Rb₅Nb₃OF₁₈ in I4cm | r²SCAN | electron effective mass along c 0.59 m_e
Sc₂HfCu₃ in Cmmm | r²SCAN | real dielectric function ε1(633 nm) -2.2 | imaginary permittivity ε″ at 633 nm 9.6
LaYZn2In2 in P-3m1 | r²SCAN | C_abs/V of a small sphere in water (400–700 nm) 17 μm²/μm³ | C_abs/V of a small sphere in water (700–1350 nm) 6.1 μm²/μm³
LaYCu₂ in Amm2 | r²SCAN | bulk modulus K 59 GPa